First-principles data

Within r2SCAN, antimony on the selenium site (Sb_{Se}) (site 4 of 5) in Hf₄S₂Se₅Te (Pm) (1 in 20) is found to have a calculated gap between filled and empty levels of 0.000 eV. Zr2Ru2Ir3Rh (Fmmm) was studied in r2SCAN, where its mean distance from Rh to its 12 nearest neighbours equals 2.793 Å. Within HISS, a (100)-oriented surface of marcasite-type osmium ditelluride (5.3 Å film) (remark: doubtful) is found to have a work function of 4.79 eV. Silicon on the indium site (Si_{In}) in D019 Ni₃In (1 in 6) was studied in HSE12, where its density of states within about 0.4 eV of the Fermi level equals 0.231 states/eV per atom, its spin polarisation near the Fermi level equals -8.12 % and its largest spin moment on one atom equals 0.832 μB. Sodium on the copper site (Na_{Cu}) (site 2 of 2) in kesterite copper zinc tin sulfide (1 in 8) was studied in PET-OMat-S (machine-learned potential), where its substitution energy equals -1.00 eV. Within HSE06, Na₂BeGeCl₆ (R3) is found to have a volume of 26.4 Å³/atom. Within AM05, germanium on the aluminum site (Ge_{Al}) in Au₂Zn₂Al (P2/c) (1 in 6) (remark: doubtful: it includes the strain energy of another functional's geometry) is found to have a substitution energy of 1.04 eV. Within HSE12s, the (11-20) surface of MgYbGa4 (P-6m2) (8.7 Å film) is found to have a calculated band gap of 0.00 eV. Within r2SCAN+rVV10, Au6CuSn12 (R-3) is found to have a formation energy of -0.04 eV/atom. Within r2SCAN+SOC, a (110)-oriented surface of MgPtAgGa (F4̄3m) (4.5 Å film) (remark: doubtful) is found to have a density of states within about 0.2 eV of the Fermi level of 0.511 states/eV per atom. A (100)-oriented surface of RbBaBr₃ (Pmmn) (4.9 Å film) was studied in vdW-DF3-opt2, where its electron affinity equals 2.79 eV. The neutral yttrium self-interstitial (Yᵢ) in YRuIn₅ (P4/mmm) (28-atom cell) was studied in PBEsol+DMFT, where its largest lasting moment of a d shell in the paramagnet equals 0.062 μB and its largest instantaneous moment of a d shell equals 1.445 μB.